{"compound": "Cu2MgTiS4", "space_group": "I-42m, no. 121", "method": "r2SCAN meta-GGA", "electron effective mass in the ab plane [m₀]": 1.5, "electron m* (∥ c) [m₀]": 0.60}
{"compound": "Rb2SrI3Br", "space_group": "Immm, no. 71", "method": "r2SCAN+rVV10", "electron effective mass along the a axis [m₀]": 0.36, "me* along b [m₀]": 0.37, "electron m* (∥ c) [m₀]": 0.39}
{"compound": "Fe2V2O7", "space_group": "C2/m, no. 12", "method": "r2SCAN+U", "electron effective mass at 8° from [10−1] [m₀]": 2.5, "me* along b [m₀]": 6.7, "electron effective mass at 7° from [101] [m₀]": 7.3}
{"compound": "Ba5(BO3)3(CN)", "space_group": "C222_1, no. 20", "method": "r2SCAN meta-GGA", "electron m* (∥ c) [m₀]": 5.5}
{"compound": "RuOF2", "space_group": "P2_1, no. 4", "method": "r2SCAN meta-GGA", "me* at 3° from a [m₀]": 1.6, "me* along b [m₀]": 1.6, "me* (3° from c*) [m₀]": 11}
{"compound": "Cs3Tl3CdBr8", "space_group": "R-3m, no. 166", "method": "r2SCAN+rVV10", "electron effective mass in the ab plane [m₀]": 0.80, "electron m* (∥ c) [m₀]": 0.85}
{"compound": "Cr2S3", "space_group": "P-31c", "method": "r2SCAN meta-GGA", "electron effective mass in the ab plane [m₀]": 1.3, "electron m* (∥ c) [m₀]": 0.45}
{"compound": "Pb3Ga3SbSi2O14", "space_group": "P321, no. 150", "method": "r2SCAN meta-GGA", "electron effective mass in the ab plane [m₀]": 0.50, "electron m* (∥ c) [m₀]": 0.63}
{"compound": "Sr7CaMn3Ti5O24", "space_group": "Cm", "method": "r2SCAN+U", "electron effective mass along the a axis [m₀]": 0.35, "me* along b [m₀]": 0.37}
{"compound": "Na2CaUO4", "space_group": "P2/m, no. 10", "method": "r2SCAN+U", "electron effective mass along a direction 4° from [001] [m₀]": 2.5, "me* along b [m₀]": 5.2, "CB effective mass me* at 4° from the a* direction [m₀]": 17}
{"compound": "SrCoNbO5", "space_group": "C2/c, no. 15", "method": "r2SCAN+U", "me* at 18° from a [m₀]": 7.2, "me* (18° from c*) [m₀]": 9.9}
{"compound": "BaGeSiS4", "space_group": "P2_1/m, no. 11", "method": "r2SCAN+rVV10", "me* along b [m₀]": 0.48, "me* (32° from c*) [m₀]": 1.5, "me* at 32° from a [m₀]": 2.5}